Computed values

At the r²SCAN+rVV10 level, a top La atom (originally bonded to 8 Cl) carrying 1 Me2amd (the surface has 1 Cl fewer; Me2amd = N,N'-dimethylacetamidinate) on LaCl3 (10-10) surface (1.96 nm^2 surface supercell) shows a Bader charge of the La atom of 2.13 e, a total Bader charge of the ligands of -0.59 e, an outward displacement of the La atom of 0.16 Å, a length of the La atom's shortest bond to the surface of 2.94 Å and a number of the La atom's remaining bonds to the surface of 7.